First-principles data

| formula | space group | theory | formation energy per atom [eV/atom] |
|---|---|---|---|
| Dy1 Lu1 S3 | R32 | r2SCAN+rVV10 | -2.37 |
| Ni5 Sb1 | C2/m | DFT-r2SCAN | -0.02 |